Within r2SCAN, 2H-GaAgO₂ is found to have a calculated band-gap energy of 1.13 eV. In the lab, GaAgO2 (β, cristobalite type) shows a band gap of 2.18 eV.

AlPdRuSc (F4̄3m, #216) was studied in r2SCAN, where its modulus of rigidity (G) equals 84 GPa and its elastic modulus equals 216 GPa.